Crystal  Space group  Functional  Remark  ΔHf [eV/atom]
PbZn₃SSe₃  P3m1  MACE-MPA-0 (machine-learned potential)  -  -0.6
KTlH₂I₄  I422  vdW-DF2  -  -0.8
PbSi₆C₇  R3m  r²SCAN  -  0.0
BaFe₂Si₂N  I4/mmm  HSE  doubtful  -0.4